Calculated properties

elementary step CHCCHCCCH* + * → CHCCCHCC* + H* on Ru(10-11); rev-vdW-DF2; TS C···H distance (bond cleavage): 1.54 Å; magnitude of the imaginary frequency at the transition state in the rigid-slab approximation: 815 cm-1; net adsorbate charge at the transition state from Bader analysis: -1.31 e; ZPE correction to the forward barrier: -0.14 eV